{"formula": "V2Mo", "sg": "P-3m1", "xc": "PET-MAD-S 1.6 (machine-learned potential)", "ΔEf [eV atom⁻¹]": -0.14}
{"formula": "monoclinic Mg4BiAsN6", "sg": "Cm", "xc": "DFT-r2SCAN", "ΔEf [eV atom⁻¹]": -0.41}
{"formula": "orthorhombic Fr2AsP2", "sg": "Fmmm", "xc": "PET-MAD-S 1.6 (machine-learned potential)", "ΔEf [eV atom⁻¹]": -0.52}
{"formula": "Ti5Si", "sg": "R32", "xc": "DFT-PBEsol", "ΔEf [eV atom⁻¹]": -0.33}
{"formula": "rhombohedral YScN2", "sg": "R3m", "xc": "PET-MAD-S 1.6 (machine-learned potential)", "ΔEf [eV atom⁻¹]": -2.06}
{"formula": "trigonal ordered Cs0.5K0.5RbTe", "sg": "P-3m1", "xc": "TM", "ΔEf [eV atom⁻¹]": -1.03}
{"formula": "hexagonal Hf2ScN", "sg": "P6_3/mmc", "xc": "DFT-r2SCAN", "ΔEf [eV atom⁻¹]": -0.95}
{"formula": "orthorhombic Mg4Al", "sg": "Immm", "xc": "DFT (LDA)", "ΔEf [eV atom⁻¹]": 0.01}